Simulation summary

Task: estimate the PBE0-D3(BJ)//ωB97X-D3(BJ) result for the gas-phase dissociative ionization e⁻ + Ir(MeCp)(CO) → Ir(MeCp) + CO⁺ + 2 e⁻ (remark: not checked against measurements; a ground state's spin is unsure).
Answer: thermochemical threshold energy at 0 K 17.15 eV

Q: What does r2SCAN-D4//ωB97X-D3(BJ) give for the NH2⁺ + GeCl2 + 2e⁻ fragmentation channel of gas-phase GeCl2(NH2) under electron impact (remark: not checked against measurements)?
A: The thermochemical threshold energy at 0 K is 12.75 eV.

Q: What does ωB97M-V//ωB97X-D3(BJ) give for the SiH3⁺ + SnH2 + 2e⁻ fragmentation channel of gas-phase SnH2(SiH3) under electron impact (remark: not checked against measurements)?
A: The thermochemical threshold energy at 0 K is 9.72 eV.

Task: estimate the B2GP-PLYP-D3(BJ)//ωB97X-D3(BJ) result for ion-pair production in the gas phase (e + MnOF2 → MnF2⁺ + O⁻ + e) (remark: not checked against measurements; spin-contaminated).
Answer: thermochemical threshold energy at 0 K 11.61 eV

Task: estimate the CCSD(T)//ωB97X-D3(BJ) result for the gas-phase dissociative electron attachment e⁻ + SnEtCl → SnCl⁻ + C2H5 (remark: not checked against measurements).
Answer: thermochemical threshold energy at 0 K 0.83 eV

Task: estimate the B2GP-PLYP-D3(BJ)//ωB97X-D3(BJ) result for the gas-phase reaction e + SnBr → Sn⁺ + Br + 2e (remark: not checked against measurements).
Answer: thermochemical threshold energy at 0 K 10.44 eV

Q: What does CCSD(T)//ωB97X-D3(BJ) give for the gas-phase dissociative electron attachment e⁻ + BMe2F → BMe2⁻ + F (remark: not checked against measurements)?
A: The thermochemical threshold energy at 0 K is 7.14 eV.

Q: What does PBE0-D3(BJ)//ωB97X-D3(BJ) give for the gas-phase dissociative electron attachment e⁻ + SnH(OMe) → SnH + OCH3⁻ (remark: not checked against measurements)?
A: The thermochemical threshold energy at 0 K is 1.73 eV.

Task: estimate the B2GP-PLYP-D3(BJ)//ωB97X-D3(BJ) result for the gas-phase dissociative electron attachment e⁻ + BH(OMe)2 → B(OMe)2 + H⁻ (remark: not checked against measurements).
Answer: thermochemical threshold energy at 0 K 3.97 eV

Q: What does ωB97M-V//ωB97X-D3(BJ) give for the gas-phase dissociative electron attachment e⁻ + TaCl4(OiPr) → TaCl4⁻ + OiPr (remark: not checked against measurements; a ground state's spin is unsure)?
A: The thermochemical threshold energy at 0 K is 2.20 eV.

Q: What does CCSD(T)//ωB97X-D3(BJ) give for the gas-phase ion-pair formation e⁻ + PbO → Pb⁺ + O⁻ + e⁻ (remark: not checked against measurements; some of this molecule's thresholds have a large triples correction)?
A: The thermochemical threshold energy at 0 K is 9.79 eV.

Q: What does B2GP-PLYP-D3(BJ)//ωB97X-D3(BJ) give for the dissociative (e,2e) ionization of gas-phase Re(NH2) to NH2⁺ and neutral Re (remark: not checked against measurements)?
A: The thermochemical threshold energy at 0 K is 13.74 eV.

Task: estimate the CCSD(T)//ωB97X-D3(BJ) result for gas-phase negative ion formation via e⁻ + MoCl3Br2 → MoCl2Br2⁻ + Cl (remark: not checked against measurements; some of this molecule's thresholds have a large triples correction).
Answer: thermochemical threshold energy at 0 K -1.02 eV

Task: estimate the CCSD(T)//ωB97X-D3(BJ) result for the ion-pair dissociation channel e⁻ + S2Cl2 → SCl⁻ + SCl⁺ + e⁻ (gas phase) (parent molecule: disulfur dichloride) (remark: not checked against measurements).
Answer: thermochemical threshold energy at 0 K 9.69 eV

Q: What does CCSD(T)//ωB97X-D3(BJ) give for gas-phase negative ion formation via e⁻ + GaH2Br → GaH2⁻ + Br (remark: not checked against measurements)?
A: The thermochemical threshold energy at 0 K is 2.77 eV.

Task: estimate the B2GP-PLYP-D3(BJ)//ωB97X-D3(BJ) result for the GeH3⁺ + SnCl3 + 2e⁻ fragmentation channel of gas-phase Sn(GeH3)Cl3 under electron impact (remark: not checked against measurements).
Answer: thermochemical threshold energy at 0 K 10.64 eV

Q: What does PBE0-D3(BJ)//ωB97X-D3(BJ) give for the gas-phase dissociative electron attachment e⁻ + Ru(O2CH)3 → Ru(O2CH)2⁻ + O2CH (remark: not checked against measurements; a ground state's spin is unsure)?
A: The thermochemical threshold energy at 0 K is 1.89 eV.

Q: What does CCSD(T)//ωB97X-D3(BJ) give for the gas-phase dissociative electron attachment e⁻ + WClBr2 → WClBr + Br⁻ (remark: not checked against measurements; a ground state's spin is unsure)?
A: The thermochemical threshold energy at 0 K is 0.48 eV.

Q: What does PBE0-D3(BJ)//ωB97X-D3(BJ) give for ion-pair production in the gas phase (e + PbCl4 → PbCl3⁺ + Cl⁻ + e) (remark: not checked against measurements)?
A: The thermochemical threshold energy at 0 K is 8.24 eV.

Q: What does B2GP-PLYP-D3(BJ)//ωB97X-D3(BJ) give for the gas-phase dissociative ionization e⁻ + GeMeCl3 → GeMeCl2 + Cl⁺ + 2 e⁻ (remark: not checked against measurements)?
A: The thermochemical threshold energy at 0 K is 16.89 eV.

Task: estimate the PBE0-D3(BJ)//ωB97X-D3(BJ) result for ion-pair production in the gas phase (e + SOF2 → SOF⁺ + F⁻ + e) (remark: not checked against measurements).
Answer: thermochemical threshold energy at 0 K 10.62 eV

Q: What does PBE0-D3(BJ)//ωB97X-D3(BJ) give for the gas-phase ion-pair formation e⁻ + BCl3(NHMe2) → BCl3⁻ + HNMe2⁺ + e⁻ (remark: not checked against measurements)?
A: The thermochemical threshold energy at 0 K is 8.82 eV.

Task: estimate the B2GP-PLYP-D3(BJ)//ωB97X-D3(BJ) result for the gas-phase ion-pair formation e⁻ + HfCpBr3 → HfCpBr2⁺ + Br⁻ + e⁻ (remark: not checked against measurements).
Answer: thermochemical threshold energy at 0 K 7.87 eV

Task: estimate the B2GP-PLYP-D3(BJ)//ωB97X-D3(BJ) result for the gas-phase dissociative ionization e⁻ + MoCl3(NEtMe) → MoCl3 + NEtMe⁺ (rearranged) + 2 e⁻ (remark: not checked against measurements).
Answer: thermochemical threshold energy at 0 K 8.30 eV

Q: What does CCSD(T)//ωB97X-D3(BJ) give for the gas-phase dissociative ionization e⁻ + SiH(NH2) → SiH⁺ + NH2 + 2 e⁻ (remark: not checked against measurements)?
A: The thermochemical threshold energy at 0 K is 12.41 eV.

Q: What does B2GP-PLYP-D3(BJ)//ωB97X-D3(BJ) give for the gas-phase dissociative ionization e⁻ + HfF4(NHMe2) → HfF3(NHMe2) + F⁺ + 2 e⁻ (remark: not checked against measurements)?
A: The thermochemical threshold energy at 0 K is 24.42 eV.

Task: estimate the ωB97M-V//ωB97X-D3(BJ) result for the NH2⁺ + SnF3 + 2e⁻ fragmentation channel of gas-phase SnF3(NH2) under electron impact (remark: not checked against measurements).
Answer: thermochemical threshold energy at 0 K 14.21 eV

Task: estimate the ωB97M-V//ωB97X-D3(BJ) result for electron-impact cracking of Si(CF3)Cl2 gas to SiCl2⁺ + CF3 + 2e⁻ (remark: not checked against measurements).
Answer: thermochemical threshold energy at 0 K 11.24 eV

Task: estimate the ωB97M-V//ωB97X-D3(BJ) result for the reaction C2F5COF(g) + e⁻ → CF2CFO(g) + CF3⁻(g) (parent molecule: pentafluoropropionyl fluoride) (remark: not checked against measurements).
Answer: thermochemical threshold energy at 0 K 1.77 eV

Task: estimate the CCSD(T)//ωB97X-D3(BJ) result for the ionizing collision of an electron with a free ClNO molecule producing NO + Cl⁺ + 2e (remark: not checked against measurements).
Answer: thermochemical threshold energy at 0 K 14.43 eV

Task: estimate the r2SCAN-D4//ωB97X-D3(BJ) result for the gas-phase dissociative ionization e⁻ + nPrNH2 → CH3CH2CH2NH + H⁺ + 2 e⁻ (parent molecule: propylamine).
Answer: thermochemical threshold energy at 0 K 17.57 eV

Task: estimate the ωB97M-V//ωB97X-D3(BJ) result for the gas-phase dissociative ionization e⁻ + Mo(NtBu)2(NH2)2 → Mo(NtBu)2(NH2) + NH2⁺ + 2 e⁻ (remark: not checked against measurements).
Answer: thermochemical threshold energy at 0 K 14.65 eV